Simulation summary

1. lead bismuth tin oxide (PbBi2SnO6) (P4/mmm): GGA-PBEsol cell volume per atom 16.0 A^3/atom
2. Sn2Ge5Si (I-42m), -1% biaxial strain in the (001) plane: PET-OMAD-S (machine-learned potential) strain energy 1.265 meV per atom, mean in-plane normal stress in the tension-positive convention -0.821 GPa
3. InAlN2 (P3m1), +1.5% uniaxial strain along [0001]: GGA-PBEsol (remark: without LO-TO splitting) top zone-centre optical mode 692 1/cm
4. ordered GaP0.5As0.5 (R-3m): MACE-MPA-0 (machine-learned potential) cell volume per atom 17.8 A^3/atom
5. Ge7C (P3m1), biaxially strained by -0.8% in the (0001) plane: r²SCAN cell length a 3.795 angstrom, unit-cell edge length c 12.71 angstrom, mass per unit volume 5.448 g/cm^3, nearest-neighbor distance averaged over all atoms 2.273 angstrom, minimum distance from C to its nearest neighbors 2.013 angstrom, largest C–ligand distance in the first coordination shell 2.265 angstrom
6. SnPbSeTe (P4/mmm), +1.5% uniaxial strain along [001]: r²SCAN strain energy 2.409 meV per atom, uniaxial stress (tension positive) 1.636 GPa
7. ordered ZnS0.8Se0.2 (I-4m2), biaxially strained by +2.4% in the (001) plane: r²SCAN ε⊥ (normal to the (001) plane) -2.853 %
8. scandium bismuth iron oxide (ScBi2FeO6) (R3), biaxially strained by +1.5% in the (0001) plane: GGA-PBEsol (remark: not the ground state) lowest optical phonon frequency at Γ (imaginary shown as negative) 76.87 1/cm